{"formula": "NiGa2S4", "sg": "C2/m", "xc": "rev-vdW-DF2", "mean atomic volume [Å³ per atom]": 19.4}